Crystal & System & Theory & Si-Si bond length of the newly formed bond in the product [angstrom] & Length of the newly formed Si-H bond in the product [angstrom] \\
\hline
(2×1) phase of H-covered Si(001) & reaction SiHCl(g) + H* → SiH2Cl* (insertion in a surface bond) at a surface Si atom, surface cell area 2.36 nm² & r²SCAN+rVV10 & 2.34 & 1.48 \\